tetragonal AsBaPPd2 [P4mm] | PET-OMAD-S (machine-learned potential) | bulk modulus 58 GPa
hexagonal Co3Ge2SiTi3 [P-6] | MACE-MPA-0 (machine-learned potential) | bulk modulus 181 GPa